DFT results

formula; space group; method; hole Frohlich coupling; hole polaron binding [meV]; hole polaron mass [m_e]; mean longitudinal polar phonon [meV]
selenium monosulfide; C2; r2SCAN+rVV10 and r2SCAN; 0.110; 2.3; 0.94; 21